First-principles data

We ran r2SCAN's bands fitted to HSE06's (with spin-orbit coupling) on UPb2BaRb2O9 (P-3c1) (temperature: 900, bands: hse06, carriers: electrons, doping: 19) and found that its band gap of the bands used, in HSE06 with spin-orbit coupling is 1.84 eV.